Simulation summary

## ScI$_3$, Lu-for-Sc substitution in a sheet, 1-in-8 replacement
HSE06 results
E$_{vac}$ − E$_{VBM}$: 6.99 eV

## BiVO4 (Pbcn), (010) surface, 5.9 Å film
PBEsol results
E$_{vac}$ − E$_{VBM}$: 7.40 eV

## CsTl2NbTe4 (I-42m), (100) surface, 12.3 Å film
LDA results
E$_{vac}$ − E$_{VBM}$: 5.09 eV

## Sr$_2$CdO$_3$ (10$\bar{1}$0) surface (P$\bar{3}$m1), thickness t = 12.3 Å
HSE06 results
E$_{vac}$ − E$_{VBM}$: 4.67 eV

## CuGaOS (P21/c), (001) surface, 8.8 Å film
HSEsol results
E$_{vac}$ − E$_{VBM}$: 6.03 eV

## GaAl4N5 (I-4), (100) surface, 3.5 Å film
TASK results
E$_{vac}$ − E$_{VBM}$: 5.42 eV

## ZrTiO4 (P-421m), (100) surface, 7.1 Å film
EV93 results
E$_{vac}$ − E$_{VBM}$: 7.00 eV

## BaS3 (Aea2), (100) surface, 6.8 Å film
LDA results
E$_{vac}$ − E$_{VBM}$: 4.69 eV